Computed values

- ZrAuAl [P-6m2]: rev-vdW-DF2 E_form -0.67 eV atom⁻¹
- Lu2Mn3NiSi4 [C222]: r2SCAN meta-GGA (remark: doubtful) Voigt–Reuss–Hill shear modulus 76.37 GPa, modulus of elasticity (Hill average) 190.9 GPa, polycrystalline Poisson's ratio ν (Hill average) 0.250, polycrystalline longitudinal elastic wave velocity v_l 5.513 km s⁻¹, shear sound speed (polycrystalline) 3.183 km s⁻¹, Debye characteristic temperature from elastic data 425.6 K
- TaPt3 intermetallic [No. 221]: HSE06 hybrid DFT bulk modulus B 288 GPa
- SrAg2Se2 (strontium silver selenide) [No. 139]: HSE06 hybrid DFT unit-cell edge length a 4.092 Å, c-axis length 14.18 Å, crystallographic density D_x 6.454 g/cm^3, ⟨d_NN⟩ 2.893 Å
- CsScS2O8 [No. 164], in the RbScS2O8 lattice: HSE06 hybrid DFT theoretical min. direct gap 6.320 eV
- SnSi7 [R3]: PET-OMAD-S (machine-learned potential) Voigt–Reuss–Hill shear modulus 43.31 GPa, modulus of elasticity (Hill average) 107.8 GPa, single-crystal elastic constant C11 120.5 GPa, single-crystal elastic constant C12 34.20 GPa, single-crystal elastic constant C13 49.25 GPa, single-crystal elastic constant C33 129.3 GPa
- L12-ordered CoPt3, under +3.6% shear between [110] and [001]: TPSS density of states within about 0.2 eV of the Fermi energy 1.046 states/eV per atom, average Fermi velocity 3.495 10⁵ m/s, electron spin polarization in an energy window around E_F -21.82 %, maximum site-projected spin moment 2.042 μ_B, strain energy per atom 7.551 meV atom⁻¹, shear stress component 4.648 GPa [experimental value: unstrained CoPt3 (L1_2 ordered, Pm-3m): ordered moment 1.64 μB (for Co, bulk, chemically ordered, polarized neutron scattering)]
- Cu2Ag3 intermetallic [No. 12]: MACE-MPA-0 (machine-learned potential) lowest zone-center optical phonon frequency (negative if imaginary) 87.24 cm-1
- Sn2GeSe6 [R-3]: HSE06+D3(BJ) lowest zone-center optical phonon frequency (negative if imaginary) 60.19 cm-1
- RuTiCN [No. 38]: r²SCAN+SOC E_form -0.36 eV atom⁻¹
- InAl3AsSb3 [No. 8], (001)-plane biaxial strain: +3%: HSE06 hybrid DFT distance from indium to the furthest atom in its first coordination sphere 2.851 Å, out-of-plane strain normal to (001) -2.311 %
- KNaTl2I4 (potassium sodium thallium iodide) [No. 10]: GGA-PBEsol bulk modulus B 16 GPa